Calculated properties

[r2SCAN+rVV10] hydroxylated (-111) face of monoclinic-phase HfO2 with singly coordinated OH at 2.3 nm⁻² and bridging OH at 2.3 nm⁻², band of the rock of CH3 bonded to S (2 modes per cell) at the reacting site after the step OH* + MeSO3H → O3SMe* + H2O, simulation cell of 1.3 nm² (remark: such values missed their lab check in r2SCAN+rVV10; the product may have lower forms): intensity-weighted average harmonic wavenumber = 980 cm⁻¹, ω_harm (D in place of H) = 792 cm⁻¹
[rev-vdW-DF2] α-cristobalite SiO2(101) with a single-silanol density of 4.9 nm⁻², band of the C-C stretch of CH3 bonded to C (one mode per cell) at the reacting site after the step O-MoCl4* + BEt3 → O-MoEtCl3* + BEt2Cl (earlier: MoCl5 binds at O-H and loses Cl as HCl), simulation cell of 1.6 nm² (remark: such values missed their lab check in r2SCAN+rVV10; the product may have lower forms): harmonic vibrational frequency = 957 cm⁻¹